Calculations on H loss from adsorbed Si2H6 to give SiH3SiH2* and H* on the Ni/Si termination of NiSi(111) after preadsorption of 2.6 PF3/nm² (lateral cell area: 1.16 nm²) with rev-vdW-DF2 (remark: this method missed its lab check on clean surfaces' barriers; the layer rearranges into a higher form than its reference, and a lower one may exist; it binds differently on the clean surface; the clean surface's value is doubtful) yield a ΔΔE_TS (covered − clean, each vs. gas phase) of 0.48 eV.
With PBEsol ΔSCF on r2SCAN+rVV10 geometries, we obtain for an O atom (in CH3O2; bonded to C, and to Si of the surface) of reacted HCOOH (turned into CH3O2 (with H from the slab, on Si)) on H–Si(110) (one Si–H bond per top-layer atom) (surface coverage 0.80 nm⁻²) (remark: other products may be lower) an O 1s core ionization energy (relative to the vacuum level of the surface with no adsorbate, calibrated using one experimental peak) of 536.48 eV.
Calculations on vacancy-mediated Sb diffusion in Ni-Al compound Ni2Al3 [P-3m1] (begun from Sb on an Ni site and an Ni vacancy, lowest pair configuration with Sb relocated to an Al site) with r2SCAN (remark: this method missed its lab check; may not be converged with the cell's size; an upper bound) yield a diffusion activation energy at constant vacancy concentration of 1.32 eV.
Calculations on the first transition state in the aqueous cleavage of the Si-Si bond of SiH2(SiH3)-SiH3 (a cluster model of silicon) by OH⁻ (4 further explicit waters, etchant at 1 mol/L, associative path; at this point: Si-O forms) with B3LYP-D4/C-PCM yield a silicon–silicon separation along the bond to the leaving group of 2.344 Å, an imag. freq. (abs. value) of 74 cm⁻¹, a silicon–oxygen separation along the forming bond of 2.153 Å and an angle between the forming bond and the leaving-group bond of 84 °.
With rev-vdW-DF2//r2SCAN+rVV10, we obtain for the reaction Zr(acnac)2* + F* + Hacnac(g) → Zr(acnac)3* + HF(g) (acnac = 4-iminopent-2-en-2-olate) at a top Zr atom (originally bonded to 6 F; already out on the surface, 6.4 Å from its lattice site) on F-terminated m-ZrO2(-111) (18.0 F nm⁻²) (rebuilt surface geometry, in-plane cell area 1.33 nm²) (remark: not checked against measurements; crowded by its periodic images; includes a rearrangement of the surface; the last uptake includes an O atom's return to its site; the surface has many rebuilt forms, and lower ones may exist; the surface is metastable, as it has a lower form) a reaction energy of the ligand uptake step of 0.69 eV.
Calculations on the O atom (of those within 4 Å) whose 1s level changes most at an O vacancy holding two H (charge 0) in amorphous multicomponent oxide with In, Ga and Zn cations in a mole ratio of 10:1:1 with LAK ΔSCF on r2SCAN geometries (remark: not checked against measurements; a learned potential made the glass; some sites include a lasting rearrangement of the glass) yield an O 1s core-level shift (CLS) averaged over 7 sites and referenced to the mean O binding energy in the defect-free film of -0.04 eV, an O 1s core-level binding energy shift relative to the O average in the defect-free film (minimum over 7 sites) of -0.70 eV, an O 1s BE shift vs. the defect-free film's O mean (highest of 7 sites) of 0.36 eV and an O 1s binding energy shift scatter (1σ, 7 sites) of 0.35 eV.
With RPBE//r2SCAN+rVV10, we obtain for the reaction 1/2 H2(g) → H(surface) on H-covered GaN(10-10) at a coverage of 12.2 H atoms/nm², starting from the clean surface (A = 0.99 nm² per surface cell) (remark: not checked against measurements) an integral reaction energy at this coverage, averaged from zero coverage of -0.76 eV and a mean ΔE_rxn from 8.1 nm⁻² up to this coverage of -0.70 eV.
Calculations on a free-standing (010) film of 6 cation layers cut from polar orthorhombic (Pca21) HfO2 (polar axis c, 2×1 cell, bare, doped with 1 Si for Hf per 53 Å² cell, dopants in the second cation layer at the face with the higher vacuum level before doping) with one-shot HSE06 on r2SCAN+rVV10 orbitals and geometries (remark: the same calculation in r2SCAN+rVV10 missed its lab check) yield a segregation energy, E(Si at this site) − E(Si at slab center) of -0.350 eV per Si.
Calculations on the reaction SiH3CH3* → CH3* + SiH3* on Si-terminated CoSi2(111) precovered with 3.6 CO per nm² (1.12 nm² cell) with RPBE//rev-vdW-DF2 (remark: not checked against measurements) yield a ΔEr (each adsorbed species calculated separately) of -0.10 eV.
Calculations on the complex formed by a Ge-on-Al substitution and a Li-on-Al substitution in wurtzite aluminium nitride (charge 0, spin 1/2, about Cs symmetry, nucleus: Al with 4 N at 1.87 to 1.90 Å, 1.89 Å from the atom with the most spin) with HSE06 (remark: the isotropic part lacks core polarization) yield an isotropic hyperfine parameter a for ²⁷Al of -27.4 MHz and a ²⁷Al anisotropic hyperfine constant b (A∥ = a + 2b) of 1.09 MHz.
With RPBE on r2SCAN geometries, we obtain for a Hf-on-Si substitution in rhodium monosilicide (RhSi) [Pnma] (chemical-potential range limited by precipitation of the pure elements or by vacancies forming spontaneously, without other compounds as competing phases) (remark: not checked against measurements) a dissolution energy of Hf from bulk Hf (Rh-rich) of -0.35 eV and a dissolution energy of Hf from bulk Hf (Si-rich) of 1.23 eV.
Calculations on a Zn atom (with a share of the trapped electrons; neighbours O at 1.93, 2.00 and 2.20 Å; nearest metal In at 2.53 Å; 2.84 Å from the defect) at an O vacancy holding one H (charge -1; as H on metal; the missing O was bonded to 2 In and 2 Zn; nearest metals Zn at 2.1 Å, In at 2.2 Å, In at 2.3 Å, Zn at 2.8 Å and Zn at 3.0 Å) in amorphous oxide of In and Zn in the atomic ratio 1:3 with LAK on r2SCAN geometries (remark: such values missed their lab check; a learned potential made the glass; it may ionize in a larger cell; metals trap two of the electrons, and in HSE06 such forms are almost never as stable as charge +1) yield a zinc-67 quadrupolar coupling C_Q of 24.3 MHz and an EFG asymmetry parameter η of 0.51.
With RPBE, we obtain for a Si dangling bond (backed by three Si) near the interface of HfO2 on Si(001) (0.7 Å into the Si from interface 2, the lower (001) face of Si against HfO2, total charge 0, reaction: Si• + H2S → Si-SH + H) (remark: one path at one site in one model; the released atom ends up bonded, not free; the reactants have a lower arrangement; not checked against measurements) a reaction energy, ΔE of -0.84 eV.
Calculations on the complex formed by a P-on-Si substitution and a missing O atom in zirconium(IV) silicate (ZrSiO4) [I41/amd] (charge 0, spin 1/2, about Cs symmetry, nucleus: Zr with 7 O at 2.12 to 2.28 Å, 3.67 Å from the atom with the most spin) with HSE06 (remark: hardly checked against measurements for such a metal; much of the isotropic part may be the PAW potential's error; the isotropic part is numerically unsure by about 3 MHz; the orbital term is left out, and may be large; the isotropic part lacks core polarization) yield an isotropic hyperfine parameter a for zirconium-91 of 4.65 MHz.
With LAK on r2SCAN geometries, we obtain for an O atom (bonded to 1 In and 3 Zn; 3.48 Å from the defect) at an O vacancy holding one H (charge -1; as H on metal; the missing O was bonded to 1 In, 1 Ga and 2 Zn; nearest metals Ga at 2.0 Å, Zn at 2.1 Å, Zn at 2.1 Å, In at 2.5 Å and Ga at 3.3 Å) in amorphous multicomponent oxide with In, Ga and Zn cations in a mole ratio of 3:1:2 (remark: such values missed their lab check; a learned potential made the glass; it may ionize in a larger cell; metals trap two of the electrons, and in HSE06 such forms are almost never as stable as charge +1) a ¹⁷O quadrupolar coupling constant C_Q of -2.18 MHz.
Calculations on a neutral B atom on Al's site in AlN(000-1):H (3/4 ML H, 1.00 nm² supercell) with r2SCAN+rVV10 yield a mean B–host bond distance with B in the 2nd atomic layer of 1.63 Å, a mean length of the B atom's bonds to the host in the fourth atomic layer of 1.67 Å and a mean distance from boron in the sixth atomic layer to its bonded host neighbours of 1.68 Å.
Calculations on polar orthorhombic (Pca21) ZrO2 with Ga on 6.25% of the cation sites and compensating vacancies on 1.56% of the O sites ((001) film, +1% biaxial strain, Zr30Ga2O63 SQS cell, homogeneous polarization switching with polar and spacer layers interchanged) with HSE06 on r2SCAN+rVV10 geometries yield a computed band-gap energy (at the transition state) of 5.15 eV.
Calculations on a freestanding 1.25-nm-diameter nanowire oriented along the [2-1-10] direction of rhenium (Re) [P63/mmc] (periodic cell containing 23 atoms) with PBEsol on rescaled r2SCAN geometries yield a density of states at the Fermi level of 0.926 states/(eV atom).
With harmonic transition-state theory on rev-vdW-DF2, we obtain for the reaction AlH3(N(CH3)3)* → AlH3* + N(CH3)3* on Mo(110) precovered with 10.7 O per nm² (lateral cell area: 1.12 nm²) (remark: this method missed its lab check on clean surfaces' barriers; the layer has a lower arrangement that the search missed; the layer rearranges into a higher form than its reference, and a lower one may exist; only an estimate, as no saddle converged; may be too fast, as any rise to the separated fragments isn't counted; further bonds break past the saddle) a log10(reaction probability per collision from the gas) at 300 °C, site blocking by the layer ignored of 0.0.
Calculations on the aqueous conversion of [Co(H3SiO4)2(H2O)4]⁺ (octahedral, singlet, ligand bound by 2 O, protonated at O ×6) to [Co(H3SiO4)2(H2O)4]⁺ (octahedral, quintet, ligand bound by 2 O, protonated at O ×6) (ligand, in any protonation state: silicate) with r2SCAN-D4/SMD//B3LYP-D4 with no outer waters (remark: not checked against measurements) yield a standard-state Gibbs free energy change (25 °C) of -4.4 kJ/mol.
With LAK on r2SCAN geometries, we obtain for a Ga atom (bonded to 4 O at 1.82 to 1.99 Å) in am-Ga2O3 (non-defective cell, melt-quench realization 5) (remark: such values missed their lab check; a learned potential made the glass) a ⁷¹Ga quadrupole coupling constant (C_Q) of 22.2 MHz.
Calculations on N2H4* dissociation to NH2NH* and H* on the Ru(10-15) surface with 1.8 preadsorbed EtCp ligands per nm² (lateral cell area: 1.69 nm²) with harmonic transition-state theory on rev-vdW-DF2 (remark: this method missed its lab check on clean surfaces' barriers) yield a log₁₀ of the forward rate constant kf (s⁻¹) at 200 °C of 8.8, a log₁₀ of the forward rate constant kf (s⁻¹) at 300 °C of 9.6, a log₁₀ of the forward rate constant kf (s⁻¹) at 400 °C of 10.1 and a log10(k_rev/s⁻¹) at 300 °C, per site at unit coverages of 0.4.
Calculations on Y on C's site in C [Fd-3m] (net spin 1 μB at charge +2 and 0 μB at charge +1) with DD-r2SCAN (remark: may be a broken-symmetry spin state; the spin is unsure; such values missed their lab check) yield a reorganisation energy λ for q = +2, starting at the q = +1 equilibrium geometry of 0.33 eV, a Huang–Rhys factor in charge state +2, starting from the geometry of charge state +1 of 13, an effective mode energy in charge state +2, one-dimensional +2/+1 configuration coordinate of 24 meV, a reorganisation energy λ for q = +1, starting at the q = +2 equilibrium geometry of 0.29 eV, a Huang–Rhys factor in charge state +1, starting from the geometry of charge state +2 of 12 and an effective mode energy in charge state +1, one-dimensional +2/+1 configuration coordinate of 24 meV.
Calculations on the formation of RhH2(OH)(PF3)3 from RhH(PF3)3 and H2O by gas-phase oxidative addition with ωB97X-D3(BJ) (remark: a species has a lower, rearranged form) yield a Hirshfeld charge of the rhodium atom in the product of 0.14 e.
Calculations on the complex formed by an Al-on-Zr substitution and a Cl-on-O substitution in monoclinic zirconium oxide (charge -1, spin 1/2, on the O site with 3 Zr at a mean 2.09 Å, about C1 symmetry, nucleus: Al with 5 O at 1.82 to 2.03 Å and 1 Cl at 2.33 Å, part of the defect, 4.64 Å from the atom with the most spin) with DD-PBE0 on HSE06 geometries (remark: the sign means little, as η is near 1) yield an aluminum-27 nuclear quadrupole coupling eQV_zz/h of -4.06 MHz.
Calculations on cleavage of Si-O in Si(C6H5)(OH)2-OSiH3(aq) under acid hydrolysis by H3O⁺, cluster model of a low-k dielectric film or silane monolayer (extra explicit waters: 3, etchant: 1 M, mechanism: direct (no adduct), path: alternative to the lowest found) with PBE0-D3(BJ)/SMD//B3LYP-D4 (remark: this method missed its lab check; probably too high, as the hydronium must stay beside the bond) yield a free energy of activation ΔG_act (25 °C, max. rise from reactants or any prior minimum) of 88.6 kJ/mol.
With r2SCAN+rVV10, we obtain for the band of the Ir-C stretch of CH2 bonded to C and Ir (2 modes per cell) at the reacting site after the step ZnEt* → Zn* + Et* (earlier: ZnEt2 dissociates at its bond to Et) on bare iridium (111) substrate (A_cell = 1.0 nm²) (remark: not checked against measurements; noisy force constants; the product may have lower forms) an out-of-plane IR intensity per cell of 0.2 km/mol.
With G0W0@ωB97X-D3(BJ)//ωB97X-D3(BJ), we obtain for gaseous LaCl3(PH3) (name: trichloro(phosphine)lanthanum) (remark: not checked against measurements) a vertical ionization energy from occupied level 7 (counted from the HOMO, degenerate levels as one) of 22.9 eV, a vertical ionization energy from occupied level 8 (counted from the HOMO, degenerate levels as one) of 23.4 eV, a vertical ionization energy from occupied level 9 (counted from the HOMO, degenerate levels as one) of 26.7 eV and a vertical ionization energy from occupied level 10 (counted from the HOMO, degenerate levels as one) of 26.9 eV.
Calculations on the reaction Ni(acac)2(g) + 12 N2O(g) → Ni(s) + 6 CO2(g) + 4 CO(g) + 7 H2(g) + 12 N2(g) (acac: acetylacetonate) with ωB97M(2) with measured sublimation enthalpies (remark: the same calculation in ωB97M-V missed its lab check) yield a 298 K reaction enthalpy of -31.04 eV.
Calculations on one additional Br atom incorporated in an amorphous TiSi matrix (in one cell, at the highest saddle of the easiest endless path, with nearby atoms Ti 2.43, Si 2.53, Ti 2.64, Si 2.68, Ti 2.79, Ti 2.80, Ti 2.82 Å away, without zero-point energy) with RPBE on rescaled r2SCAN geometries (remark: not checked against measurements; a site's energy may be too low, if the glass itself settled; a most stable site has a host atom moved to another place, and a lower one may have been missed; for H in metallic glasses such barriers are mostly above the measured ones; a learned potential made the glass) yield a diffusion barrier of 2.76 eV.
With collision-limit rate theory on PBE0-D3(BJ)//ωB97X-D3(BJ), we obtain for the gas-phase protolysis Mo(NH2)Cl3 + NH3 → Mo(NH2)2Cl2 + HCl (remark: the same calculation in ωB97M-V missed its lab check on rates; no saddle was found, and the real rate may be far lower; the pair may be trapped as a complex) a log10 rate constant (upper bound, cm3 molecule-1 s-1, 100 °C, high-P limit) of -17.8, a log10 rate constant (upper bound, cm3 molecule-1 s-1, 200 °C, high-P limit) of -16.0, a log10 rate constant (upper bound, cm3 molecule-1 s-1, 300 °C, high-P limit) of -14.8 and a log10 rate constant (upper bound, cm3 molecule-1 s-1, 400 °C, high-P limit) of -13.9.
With PBEsol on r2SCAN geometries, we obtain for an Sn atom occupying an Ta site in amorphous Ta39Al14N47 (site average) (remark: not checked against measurements; a learned potential made the glass) an E_f of the substitutional defect relative to bulk Sn and bulk Ta of 3.06 eV.